[r2SCAN] tetragonal NaAlI4 (sodium aluminum iodide) (space group I-4), (100) facet, 7.1 Å film: E_vac − E_CBM = 2.3 eV
[PET-MAD-S 1.6 (machine-learned potential)] Cu3BiS4 (space group Pmn21), Sn substituting for Bi, 1 in 4: substitution energy E_sub = -1.1 eV
[PBEsol0] rhombohedral YK3Cl6 (space group R-3), neutral Ne in an interstitial position (Ne_i), 30-atom cell (remark: doubtful: the cell, or its vacuum, may be too small for this result): theoretical largest energy gap near the Fermi level = 7.143 eV, theoretical E_LUMO − E_HOMO = 7.143 eV
[PBEsol] Pr2CuO4 (space group I4/mmm), (100) surface, 7.8 Å film: density of states within about 0.2 eV of the Fermi energy = 1.797 states/eV per atom, spin polarisation of the electronic states near the Fermi level = 96.90 %, maximum spin magnetic moment on a single atom = 1.661 Bohr magnetons